Calculated properties

Crystal  Functional  Terrace diffusion barrier [eV]  Migration barrier over a descending step [eV]
Au on Pd(100) at −2% strain, at 380 K and 0.2 ML/s  PBE  0.553  0.483
Pd/Pd(100) (T = 445 K, F = 0.5 ML/s)  PBE  0.730  0.856